AlRhHf (No. 189); r²SCAN; mean Bader basin volume (Hf): 13.9 Å³; mean Bader basin volume (Rh): 27.1 Å³; mean Bader basin volume (Al): 9.4 Å³
Sc5Mg2Rh2Pt (P4/mbm); r²SCAN; mean Bader basin volume (Sc): 13.0 Å³; mean Bader basin volume (Mg): 16.2 Å³; mean Bader basin volume (Rh): 35.9 Å³; mean Bader basin volume (Pt): 34.6 Å³